First-principles data

When the aqueous cleavage of the Si-N bond of Si(OSiH3)(NH2)2-NHSiH3 (a cluster model of silicon oxynitride) by two HF (3 further explicit waters, etchant at 1 mol/L, its parts already together, associative path) is calculated with r2SCAN-D4/SMD//B3LYP-D4 (remark: this method missed its lab check), the relative free energy of the product complex (PC) at 25 °C, with the sum of the isolated reactants set to zero is -141.2 kJ/mol.
We ran harmonic transition-state theory on optB88-vdW//rev-vdW-DF2 on cleavage of SiH2I2* into SiH2I* + I* on a TaSi2(10-12) slab terminated by Si and pre-covered by 3.9 N(CH3)2 per nm² (1.53 nm² surface supercell) (remark: the same calculation in rev-vdW-DF2 missed its lab check on clean surfaces' barriers; the surface itself rearranges; the layer rearranges into a higher form than its reference, and a lower one may exist; an adsorbed state may be short-lived; only an estimate, as no saddle converged) and found that its log10(k_rev/s⁻¹) at 300 °C, per site at unit coverages is 0.1.
We ran r2SCAN with HSE06 band edges on an interstitial Ag atom in B4C (No. 8) (remark: a lower state may be missing; less sure for a partly filled d or f shell; the host's gap may be too narrow) and found that its trap level E_t − E_v (+/-) is 2.73 eV and its trap depth E_c − E_t (+/-) is 1.07 eV.
We ran GGA-PBEsol on 6-atom Sb cluster on the Ir(111) surface (best structure from the search, no reaction with the substrate) (remark: the same calculation in r2SCAN+rVV10 missed its lab check; a larger cell may hold a lower, longer shape) and found that its energy gain per atom on clustering of isolated adatoms (positive if clustering is favourable) is -0.23 eV, its energy cost of splitting off one atom as an isolated adatom is -0.66 eV, its average binding energy per atom of the supported cluster, free-atom reference (positive = bound) is 4.73 eV, its energy cost of dividing into two surface-bound clusters with 4 and 2 atoms is -0.86 eV and its energy cost of dividing into two surface-bound clusters with 3 and 3 atoms is -0.94 eV.
We ran RPBE//r2SCAN+rVV10 on the removal of one surface atom as H2O(g) on initially bare a-Al2O3 with 5.4 HCl adsorbed per nm² (surface unit cell of 1.11 nm²) (remark: not checked against measurements; a rebuilt layer, which a real surface needn't reach; an upper bound; one patch of a glass that a learned potential made) and found that its energy of removal at the most favourable site found, using surface ligands where any are needed is 0.31 eV.
When Ar_i at the interstitial-type Frank partial in Si (No. 227) (Burgers vector 1/3⟨111⟩, line along ⟨110⟩, fault plane (111), core structure: 5/7 ring, with every atom fourfold, one defect per 15.4 Å of line) is calculated with r²SCAN (remark: not checked against measurements), the Fermi level above the bulk VBM at which the defect in the bulk changes between charge states +1 and 0 is 0.21 eV and the Fermi level above the bulk VBM at which the defect in the bulk changes between charge states 0 and -1 is 0.75 eV.
When a complex of N on the O site and N on the O site in rocksalt MgO (charge +2, spin 1, about D2h symmetry, nucleus: O with 6 Mg at 2.06 to 2.17 Å, 3.41 Å from the atom with the most spin, mean of 8 alike) is calculated with DD-PBE0 on HSE06 geometries, the isotropic hyperfine parameter a for ¹⁷O is -0.34 MHz, the ¹⁷O dipolar hyperfine coupling T (A∥ = a_iso + 2T) is -0.40 MHz, the electric quadrupole interaction constant eQV_zz/h of O-17 is -0.81 MHz and the ∫(ρ↑ − ρ↓) dV over the atom's Voronoi cell is 0.003 electrons.
When a C atom (bonded to 3 H and C) of intact adsorbed acetic acid on fluorinated (001) surface of monoclinic HfO2 with a bridging F coverage of 7.6 nm⁻² (θ = 0.95 nm⁻²) is calculated with PBEsol ΔSCF on r2SCAN+rVV10 geometries (remark: not checked against measurements; one of several forms of this termination; the surface is metastable, as it has a lower form), the C 1s binding energy minus that of C bonded to 3 H and C in gaseous AcOH is -0.10 eV.
We ran rev-vdW-DF2 on r2SCAN+rVV10 geometries on one CO molecule in GeSe2 (amorphous) (deepest energy well in a single cell, centered 1.74 Å from the closest atom of the undisturbed matrix, with a closest contact of 3.22 Å between C and Se) (remark: not checked against measurements; a learned potential made the glass; counted from a lower form of the glass) and found that its solution energy (relative to the free gas, negative if bound) is -0.29 eV.
We ran RPBE//r2SCAN+rVV10 on the etch step *PH2 + *PH → *P + PH3(g) (PH3 forming from PH2 and a neighbouring PH; once the site has reacted with 3 HCl) on pristine GaP(110) (1.25 nm² supercell) (remark: not checked against measurements; a better way to the gas may need less; the product's form varies between like surfaces) and found that its E_des of the gaseous product is 0.03 eV.
When the reaction TiCl4 → TiCl3* + Cl* (dissociative adsorption) on bare Cu2O(111) (1.24 nm² surface cell) is calculated with r2SCAN+rVV10, the top of the slab's occupied states referenced to vacuum before the step is -5.20 eV and the E_LUMO of the slab vs. vacuum (before the step) is -4.31 eV.
We ran r2SCAN+rVV10 on one Ar atom in MgAl2O4 (amorphous) (energetically preferred site in one glass model, centered 2.36 Å from the nearest atom of the unperturbed network, closest approach Ar–Mg at 2.55 Å, guest at rest) (remark: a learned potential made the glass; bonds of the glass change) and found that its Bader charge on Ar is -0.04 e, its largest single-atom displacement of the glass network is 0.31 Å and its strain energy stored in the glass is 0.26 eV.
When [Fe(C2H4NO2)3](aq) (octahedral, sextet, ligand bound by 3 amine N and 3 carboxyl O; ligand, in any protonation state: glycinate) is calculated with ωB97M-V/SMD//B3LYP-D4 with 12 explicit outer waters, the total charge on the outer waters from IAO population analysis is -0.19 e.
We ran optB88-vdW on rev-vdW-DF2 geometries on an ordered monolayer of the carboxylic acid C19H38O2 (R-COOH → RCOO* + H*, R = octadecyl, H* on a surface anion) on bare rutile GeO2(110) (2.8 molecules per square nanometre, with 1 in the computational cell) (remark: not checked against measurements; sensitive to the slab's thickness) and found that its per-molecule reaction energy ΔE_r (from the uncoated surface and gaseous reactant, ΔE_r < 0 favorable) is -4.10 eV.
When W on Hf's site next to Y on Hf's site in HfZrO4 (Pc) (polar orthorhombic phase, Hf and Zr in alternate (001) planes, charge 0, spin 1/2, about C1 symmetry, nucleus: O with 1 W at 2.07 Å, 2 Zr at 2.17 to 2.33 Å and 1 Hf at 2.29 Å, 2.07 Å from the atom with the most spin) is calculated with DD-PBE0 on HSE06 geometries, the isotropic hyperfine parameter a for ¹⁷O is 0.73 MHz, the ¹⁷O dipolar hyperfine coupling T (A∥ = a_iso + 2T) is -4.92 MHz, the electric quadrupole interaction constant eQV_zz/h of O-17 is -2.12 MHz and the ∫(ρ↑ − ρ↓) dV over the atom's Voronoi cell is 0.040 electrons.
When an N atom (bonded to H, and to Ti of the surface) of intact adsorbed NH on bare TiN(100) (coverage 0.86 per nm²) is calculated with RPBE ΔSCF on r2SCAN+rVV10 geometries (remark: its lab check passed, but had no case like this; a bond of the surface opens), the BE(N 1s) relative to the Fermi edge with single-line experimental calibration is 395.94 eV and the N 1s CLS relative to the substrate component is -1.28 eV.
We ran HSE06 on r2SCAN geometries on an O atom (neighbours Ga at 1.78 Å (which has 4 O), Ga at 1.79 Å (4 O); 3.26 Å from the defect) at an O vacancy (charge 0; the missing O was bonded to 1 In and 2 Ga; nearest metals Ga at 1.4 Å, In at 2.0 Å, Ga at 2.7 Å, Ga at 2.9 Å and Ga at 3.3 Å) in amorphous indium gallium oxide with an atomic In:Ga ratio of 1:5 (remark: such values missed their lab check; a learned potential made the glass) and found that its nuclear quadrupole coupling constant C_Q of ¹⁷O is 5.48 MHz and its quadrupole asymmetry parameter η is 0.69.
We ran r2SCAN with semicore states on an O atom (bonded to 1 In and 2 Ga at 1.83 to 2.17 Å) in amorphous In-Ga-Zn oxide (In:Ga:Zn = 1:3:2) (defect-free, quenched sample 6) (remark: such values missed their lab check; a learned potential made the glass) and found that its nuclear quadrupole coupling constant C_Q of ¹⁷O is 4.55 MHz.
When Nb diffusion along the symmetrical [1-10] tilt boundary (Σ = 3, (112) boundary plane) in body-centred cubic Mo is calculated with r²SCAN (remark: this method missed its lab check), the activation enthalpy of diffusion in the [1-10] direction, including any defect formation enthalpy is 4.08 eV, the activation enthalpy of diffusion in the [11-1] direction, including any defect formation enthalpy is 4.00 eV, the change in diffusion activation energy from bulk to boundary (direction of lowest activation energy) is -0.44 eV and the Q_gb,min − Q_bulk + E_seg is -0.41 eV.
When an O atom (bonded to 2 In, 1 Ga and 1 Zn; to 1 In, 1 Ga and 1 Zn without the defect; 2.48 Å from the defect) at interstitial H (charge -1; as H on metal; nearest metals In at 1.8 Å, Zn at 2.4 Å, Zn at 2.5 Å, In at 2.8 Å and Zn at 3.0 Å) in a-InGaZnO (In:Ga:Zn = 2:1:3) is calculated with HSE06 on r2SCAN geometries (remark: such values missed their lab check; a learned potential made the glass; usually not the lowest form at this charge), the nuclear quadrupole coupling constant C_Q of ¹⁷O is -5.20 MHz.
We ran LAK on r2SCAN geometries on an In atom (bonded to 6 O at 2.15 to 2.28 Å) in amorphous In-Zn oxide (In:Zn = 1:2) (defect-free, quenched sample 5) (remark: such values missed their lab check, which had only other elements; a learned potential made the glass) and found that its ¹¹⁵In NMR quadrupolar coupling parameter C_Q is -53 MHz.
When the band of the bend of CH bonded to two C and Rh (mixed with the C-C stretch of CH bonded to two C and Rh; the 4th highest in wavenumber of 6 such; 2 modes per cell) at the reacting site before the step C5H5* + H* → CpH (earlier: CpH dissociates at a bond to H) on clean Rh(111) surface (1.0 nm² supercell) is calculated with r2SCAN+rVV10 (remark: such values missed their lab check in r2SCAN+rVV10), the intensity-weighted average harmonic wavenumber is 946 1/cm and the harmonic frequency with H replaced by D is 742 1/cm.
When Li on the Zr site in ZrSi2 (No. 63) (rich limits from the elemental reference phases or the onset of spontaneous vacancy formation, neglecting secondary compound phases) is calculated with RPBE on r2SCAN geometries (remark: not checked against measurements), the Li impurity formation energy in the Zr-rich limit, referenced to bulk Li is 2.07 eV and the Li impurity formation energy in the Si-rich limit, referenced to bulk Li is 0.41 eV.
When a complex of P on the Si site and Hf on the Si site in α-quartz SiO2 (charge 0, spin 1/2, about C1 symmetry, nucleus: O with 1 P at 1.58 Å and 1 Hf at 1.98 Å, 1.58 Å from the atom with the most spin) is calculated with HSE (remark: this charge is never the stable one), the site-projected net spin of p character (PAW sphere) is 0.012 electrons.